{"formula": "(101)-oriented alpha-cristobalite SiO₂ with 4.9 Q3 Si-OH surface sites per nm²", "case": "band of the O-H stretch of OH bonded to Zr (the 3rd highest in wavenumber of 3 such; one mode per cell) at the reacting site before the step Zr-O-H* + HfCl4 → Zr-O-HfCl3* + HCl (earlier: ZrCl4 binds at O-H and loses Cl as HCl, then H2O replaces the grafted group's Cl with OH, releasing HCl (three times)), slab model with a cell area of 1.6 nm²", "xc": "r2SCAN+rVV10", "remark": "not checked against measurements", "IR intensity per cell from the dynamic dipole normal to the surface [km/mol]": 18}